When the band of the scissor of GeH2 bonded to two Si (one mode per cell) at the reacting site before the step H* + H* → H2(g) (with both atoms from the first of two neighbouring top atoms that aren't dimerised (SiH-H and GeH-H); each site atom also has an outer H) on hydrogen-covered 2×1 silicon (001) surface (supercell cross-section 2.4 nm²) is calculated with PBEsol, the harmonic vibrational wavenumber ν̃ is 796 cm⁻¹.